Computed values

Within r2SCAN meta-GGA, Ru incorporated on the Sr sublattice in scheelite-type SrMoO4 (sublattice concentration 1/4) is found to have a total spin magnetic moment of the cell of 4 Bohr magnetons and a maximum spin magnetic moment on a single atom of 3.251 Bohr magnetons. Hf substituting for Zr in Zr2Co in I4/mcm (1 in 16) was studied in vdW-DF3-opt1 (remark: doubtful: it includes the strain energy of another functional's geometry), where its substitution energy equals -0.06 eV. Within r2SCAN meta-GGA, a neutral Zn vacancy in Zr2AuZn in I4/mmm, tetragonal (supercell of 32 atoms) is found to have an average displacement of first-nearest-neighbor atoms away from the defect site of -0.007 angstrom and a maximum change in position of a host atom of 0.148 angstrom. Within DFT (PBEsol), the (100) surface of Li2ZnSiS4 in I-4 (5.5 Å film) is found to have a surface energy γ of 0.54 J m-2. Within DFT (PBEsol), a neutral Ir vacancy (next to 2 Co, 8 Ir and 2 Ni) in Ir6CoNi in C2/m, monoclinic (supercell of 32 atoms) is found to have an average displacement of first-nearest-neighbor atoms away from the defect site of -0.036 angstrom and a maximum change in position of a host atom of 0.062 angstrom. the (100) PtB surface in I4/mmm, tetragonal (5.7 Å thin film) was studied in HSE06 hybrid DFT (remark: doubtful), where its D(E) averaged from about 0.2 eV below to about 0.2 eV above E_F equals 0.146 states/eV per atom. Within BEEF-vdW, Cu2BiO3 in P21/c, monoclinic is found to have a D(E) averaged from about 0.4 eV below to about 0.4 eV above E_F of 0.428 states/eV per atom. Within DFT (PBEsol), the (101) YRuSb2 surface in P4/nmm, tetragonal (11.8 Å thin film) is found to have a WF of 4.42 eV.